Simulation summary

* manganic phosphate (110) surface [Pnma, #62], O termination above O and P: r2SCAN+U γ_surf 0.90 J/m2
* HfAu4In (100) surface [C2/m, #12], 2 Au termination above HfIn: r2SCAN γ_surf 1.31 J/m2